| Formula | Space group | Case | Theory | Remark | Result |
|---|---|---|---|---|---|
| TiVO4 | Cmmm | +1% uniaxial strain along [001] | GGA-PBEsol | - | maximum first-shell V–neighbour separation r_max 1.930 Å; average strain perpendicular to the loading direction -0.324 % |
| VNbSe4 | Cmmm | -2% biaxial strain in the (001) plane | GGA-PBEsol | - | maximum first-shell V–neighbour separation r_max 2.435 Å; ε_zz (z normal to the (001) plane) 1.741 % |
| orthorhombic NbO8V3 | Cmmm | - | GGA-PBEsol | - | maximum first-shell V–neighbour separation r_max 1.968 Å |
| monoclinic MgO6V2 | C2/m | external pressure of 10 GPa | GGA-PBE | - | maximum first-shell V–neighbour separation r_max 2.161 Å; relative volume variation -15.55 % |
| orthorhombic Co2NiSi2V | Pmn21 | - | GGA-PBE | - | maximum first-shell V–neighbour separation r_max 2.865 Å |
| orthorhombic Si2TaV | Pmmm | external pressure of 10 GPa | LDA | - | maximum first-shell V–neighbour separation r_max 2.841 Å; relative volume variation -4.707 % |
| orthorhombic HV2 | C222 | (100)-plane biaxial strain: -2.4% | r²SCAN | - | maximum first-shell V–neighbour separation r_max 1.751 Å; ε_zz (z normal to the (100) plane) 2.350 % |
| O5V2 | - | freestanding sheet | GGA-PBE | doubtful: the result may have an error that comes from the set-up or the analysis | maximum first-shell V–neighbour separation r_max 1.869 Å |